DFT results

Formula & Space group & Method & Shear modulus G [GPa] & Elastic modulus (E) [GPa] \\
\hline
RbZnScF6 & #216 & DFT (r2SCAN) & 39 & 103 \\